First-principles data

OH-terminated a-MoO₃ (4.1 OH/nm²) as a model for molybdenum native oxide, HfCl4 adsorbed on a full inhibitor layer of aniline (bound by aniline + OH* → C6H6N* + H2O; 2.7 per nm²), supercell area of 1.46 nm² | r²SCAN+rVV10 (remark: one patch of a glass that a learned potential made) | shortest distance from the molecule's Hf to the surface's O 2.15 Å | h(Hf) of the precursor above the uppermost heavy atom of the unperturbed layer -1.7 Å | net Bader charge of the adsorbed molecule -0.08 e